When Ge2 Sn1 Ta3 (P3m1) is calculated with PET-OMat-S (machine-learned potential) (remark: without LO-TO splitting), the top zone-centre optical mode is 216 cm⁻¹.

We ran DFT-PBEsol on baddeleyite-type titania (remark: without LO-TO splitting) and found that its top zone-centre optical mode is 779 cm⁻¹. Experiment gives TiO2 (rutile, P42/mnm) a highest zone-centre phonon of 24.78 THz (B2g mode, Raman scattering).